At the DFT (PBEsol) level, SiGe [Iba2] (remark: doubtful: it includes the strain energy of another functional's geometry) shows an energy of mixing from Si and Ge in the Ia-3 structure of 21.15 meV/atom.